DFT results

1. HfO2:Pr (Pca2₁, 6.25% cation-site substitution, 1.56% of O sites vacant for charge balance), σ = 0, Hf30Pr2O63 SQS (one configuration), monodomain, direction 1 = longest axis, direction 3 = +P defined from the fluorite structure: DFT (r2SCAN) (remark: not checked against measurements) piezoelectric strain constant d33 -1.9 pm/V, piezoelectric strain constant d31 -3.9 pm/V, piezoelectric strain constant d32 -2.0 pm/V, piezoelectric strain constant d15 -4.5 pm/V, piezoelectric strain constant d24 6.3 pm/V, d33,f (clamped film, along c) -3.69 pm/V